Calculated properties

intermetallic TiTa5 (P2_1/m), (010) surface, 9.2 Å film
functional: HISS
work function Φ: 5.08 eV

intermetallic Mg2ScPd2 (P-3m1), Ag on the Mg site, 1 in 12
functional: r²SCAN
substitution energy E_sub: 0.50 eV

P2 Rb2 Se6 Zn1 (P-1), Sb on the Se site (site 5 of 6), 1 in 24
functional: HSE
remark: doubtful: it includes the strain energy of another functional's geometry
substitution energy E_sub: 1.84 eV

B2 NiMn, Hf on the Ni site, 1 in 16
functional: r2SCAN+rVV10
mean density of states in a window of roughly ±0.4 eV centred on EF: 0.471 states/eV per atom
electron spin polarization in an energy window around EF: -29.57 %
net spin magnetic moment per cell: 72.73 Bohr magnetons
maximum spin magnetic moment on a single atom: 3.841 Bohr magnetons

SrPb2TeSe2 (Imm2)
functional: GGA-PBEsol
reciprocal of the direction-averaged inverse hole effective mass: 0.161 m_0
Hill shear modulus: 22.38 GPa
VRH-averaged elastic modulus E: 57.96 GPa
highest Γ-point phonon frequency of the simulation cell: 141.2 1/cm
E_mix (ref. SrPb2Te3 and SrPb2Se3, both Immm): 13.96 meV per atom
νH: 0.295

intermetallic Ta6Nb (R-3)
functional: v2-sregTM
mean density of states in a window of roughly ±0.4 eV centred on EF: 1.348 states/eV per atom

intermetallic TiNi2Cu (Pmmn), (001) surface, 13.1 Å film
functional: MACE-MPA-0 (machine-learned potential)
E_surf: 2.02 J/m²

intermetallic Ca2PtPd (Fm-3m), (110) surface, 7.3 Å film
functional: r2SCAN+SOC
E_surf: 0.91 J/m²

Y2NiN2 (I4/mmm), (110) surface, 9.7 Å film
functional: GGA-PBEsol
E_surf: 1.20 J/m²

TaNb4Ti2C7 (R-3m)
functional: rev-vdW-DF2
formation energy from the elements: -0.76 eV/atom

lanthanum tin selenide La4SnSe3 (I4/mmm), (100) surface, 9.2 Å film
functional: HSE
computed band gap: 0.00 eV

ordered Ta0.5Nb0.5O2 (I4_1), neutral vacant O site (site 2 of 4), 24-atom cell
functional: DD-r2SCANH+SOC
computed largest Eg near the Fermi energy: 0.889 eV
computed ε(lowest unoccupied) − ε(highest occupied): 0.889 eV

CaRhNiSi2 (I-4m2)
functional: MACE-MPA-0 (machine-learned potential)
remark: without LO-TO splitting
top zone-centre optical mode: 310 1/cm

intermetallic Ca3In3Sn2 (Cmcm), (110) surface, 8.7 Å film
functional: BEEF-vdW
remark: doubtful: it includes the strain energy of another functional's geometry
E_surf: 0.64 J/m²

barium zirconium nitride BaZrN2 (P4/nmm), (100) surface, 8.3 Å film
functional: r²SCAN
electron affinity χ: 1.04 eV

C1 Cr3 N5 Ti3 (P3m1)
functional: r²SCAN
remark: not the ground state
unit-cell edge length a: 2.988 Å
cell parameter along the c axis: 14.53 Å

I1 Nb1 Se1 (F-43m), (001) surface, 10.7 Å film
functional: HSE
computed minimum vertical band gap: 1.159 eV

rhodium nickel platinum germanide Rh4Ni3PtGe4 (P-43m)
functional: HSE
vL (polycrystal): 5.211 km/s
transverse wave speed cT in a polycrystalline solid: 2.484 km/s
θD from elastic constants: 340.3 K

intermetallic Nb7Ru (I4/mmm), (100) surface, 4.6 Å film
functional: HSE
work function Φ: 4.42 eV

intermetallic ScAu8Ga2 (C2/m), (001) surface, 13.0 Å film
functional: HISS
computed band gap: 0.00 eV

θ-Al2Cu (I4/mcm), Li on the Al site, 6.25% Li
functional: SCAN+rVV10
mean density of states in a window of roughly ±0.4 eV centred on EF: 0.333 states/eV per atom

palladinite (palladium oxide), neutral vacant O site, 32-atom cell, O-rich
functional: MACE-MPA-0 (machine-learned potential)
ΔEf: 2.81 eV

intermetallic Zr3Co2Ga4 (C2/m)
functional: GGA-PBEsol
V/N: 16.1 Å³ per atom

niobium titanium tin sulfide NbTi2Sn2S10 (C2/m), atomically thin sheet, 1 layer
functional: r2SCAN+SOC
work function Φ: 5.89 eV

Cu2 Ge1 Se2 Te1 (Imm2)
functional: GGA-PBEsol
formation energy from the elements: -0.17 eV/atom

V4Fe5Al (P4/mmm), (110) surface, 6.0 Å film
functional: r²SCAN
remark: doubtful
mean density of states in a window of roughly ±0.2 eV centred on EF: 0.809 states/eV per atom
electron spin polarization in an energy window around EF: -24.34 %
maximum spin magnetic moment on a single atom: 2.661 Bohr magnetons

HfTaN2 (P-3m1), Zr substituting for Hf, 1 in 9
functional: AM05
mean density of states in a window of roughly ±0.4 eV centred on EF: 0.415 states/eV per atom

Hf3 S3 Se2 Te1 (P3m1)
functional: r²SCAN
remark: doubtful
mean density of states in a window of roughly ±0.4 eV centred on EF: 0.153 states/eV per atom

Ag1 B2 Ba1 S6 Sr1 (Cm)
functional: TM
mean density of states in a window of roughly ±0.4 eV centred on EF: 0.141 states/eV per atom

MoNiCu2 (P4mm)
functional: GGA-PBEsol
mean density of states in a window of roughly ±0.2 eV centred on EF: 0.684 states/eV per atom
average band velocity magnitude at EF: 3.638 10⁵ m/s
Hill shear modulus: 87.19 GPa
VRH-averaged elastic modulus E: 229.6 GPa
second-order elastic constant C11: 357.4 GPa
second-order elastic constant C12: 116.7 GPa

intermetallic LaRhPdGa2 (I-4m2), Ag on the Pd site, 1 in 5
functional: HSEsol
mean density of states in a window of roughly ±0.4 eV centred on EF: 0.472 states/eV per atom

H1 I1 O1 Sr1 (P6_3mc), (11-20) surface, 8.4 Å film
functional: r²SCAN
E_surf: 0.32 J/m²